Computed values

1. NiH2F6 (space group C2/c, monoclinic): r2SCAN+U separation of the two highest valence bands in the VBM spin channel 0.01 eV
2. MnCd2Tl3Cl9 (space group P-3m1, trigonal): r2SCAN+U+rVV10 separation of the two highest valence bands in the VBM spin channel 0.23 eV
3. RaVP2O8 (space group C2/m, monoclinic): r2SCAN+U separation of the two highest valence bands in the VBM spin channel 0.73 eV
4. CoCuF5 (space group Immm, orthorhombic): r2SCAN+U separation of the two highest valence bands in the VBM spin channel 0.67 eV
5. PdNiZnO4 (space group Imma, orthorhombic): r2SCAN+U separation of the two highest valence bands in the VBM spin channel 0.22 eV
6. Ba4MnPu3O12 (space group Fmm2): DFT-r2SCAN separation of the two highest valence bands in the VBM spin channel 0.02 eV
7. RhPtCa2O6 (space group C2/m, monoclinic): DFT-r2SCAN separation of the two highest valence bands in the VBM spin channel 0.29 eV
8. SnMn3Cs4Cl12 (space group Im-3m, cubic): r2SCAN+U+rVV10 separation of the two highest valence bands in the VBM spin channel 0.72 eV
9. Cu2YSr2TlO7 (space group Pmm2, orthorhombic): DFT-r2SCAN separation of the two highest valence bands in the VBM spin channel 0.00 eV
10. Tl3CeU2Se6 (space group C2/m): r2SCAN+rVV10 separation of the two highest valence bands in the VBM spin channel 0.02 eV
11. GdOCl (space group P4/nmm, tetragonal): DFT-r2SCAN separation of the two highest valence bands in the VBM spin channel 0.00 eV
12. TcCdO4 (space group C2/c, monoclinic): DFT-r2SCAN separation of the two highest valence bands in the VBM spin channel 2.44 eV
13. RaAg6F12 (space group R-3m): DFT-r2SCAN separation of the two highest valence bands in the VBM spin channel 0.00 eV
14. Tl3AgNp2S6 (space group C2/m): r2SCAN+rVV10 separation of the two highest valence bands in the VBM spin channel 0.13 eV
15. NpRb2F7 (space group C2/c, monoclinic): DFT-r2SCAN separation of the two highest valence bands in the VBM spin channel 0.00 eV, magnitude of the VBM offset between spin channels 1.50 eV
16. cubic FeAgCs2Cl6: r2SCAN+U+rVV10 separation of the two highest valence bands in the VBM spin channel 0.59 eV
17. VInTlBr6 (space group P-31c, trigonal): r2SCAN+U+rVV10 separation of the two highest valence bands in the VBM spin channel 0.00 eV
18. MnSe (space group P4/nmm, tetragonal): r2SCAN+rVV10 separation of the two highest valence bands in the VBM spin channel 0.54 eV
19. OsHg2NaO4 (space group I-4m2, tetragonal): r2SCAN+rVV10 separation of the two highest valence bands in the VBM spin channel 0.96 eV
20. PdCoO3 (space group R-3, rhombohedral): r2SCAN+U separation of the two highest valence bands in the VBM spin channel 0.00 eV
21. Rh2Ag5F12 (space group C2/m, monoclinic): DFT-r2SCAN separation of the two highest valence bands in the VBM spin channel 0.03 eV
22. UY2Na3S6 (space group C2/m, monoclinic): DFT-r2SCAN separation of the two highest valence bands in the VBM spin channel 0.00 eV
23. InVO5P (space group P-1, triclinic): r2SCAN+U separation of the two highest valence bands in the VBM spin channel 0.00 eV
24. Ti4La3SrO12 (space group P1, triclinic): r2SCAN+U separation of the two highest valence bands in the VBM spin channel 0.00 eV
25. CoAg2TlF8 (space group P2/m, monoclinic): r2SCAN+U separation of the two highest valence bands in the VBM spin channel 0.00 eV
26. Ca4MnO5 (space group I4/m): r2SCAN+U separation of the two highest valence bands in the VBM spin channel 0.00 eV
27. BaNiNpO6 (space group C2): r2SCAN+U separation of the two highest valence bands in the VBM spin channel 0.07 eV
28. RuLiRbO4 (space group P63, hexagonal): DFT-r2SCAN separation of the two highest valence bands in the VBM spin channel 0.00 eV
29. CsFeF4 (space group Pmma): r2SCAN+U separation of the two highest valence bands in the VBM spin channel 0.00 eV
30. CuBa2O2I2 (space group I4/mmm, tetragonal): r2SCAN+rVV10 separation of the two highest valence bands in the VBM spin channel 0.00 eV
31. CmAsO3 (space group P21/m, monoclinic): DFT-r2SCAN separation of the two highest valence bands in the VBM spin channel 0.08 eV
32. Gd2LiRbS4 (space group Cmcm, orthorhombic): DFT-r2SCAN separation of the two highest valence bands in the VBM spin channel 0.00 eV